At the TASK level, interstitial O near the interface of SiO2 on Si0.75Ge0.25(001) strained to Si (1.7 Å into the Si0.75Ge0.25 from interface 1, bonded to 3 Si at charge +2, bonded to 2 Si at charge 0) (remark: one site in one model; one charge is only metastable; its rebonding leaves an atom further out short of a bond; the same calculation in HSE06 missed its lab check) shows a transition level above valence band of Si0.75Ge0.25 (+2/+1) of -0.32 eV and a transition level above valence band of Si0.75Ge0.25 (+1/0) of -1.86 eV.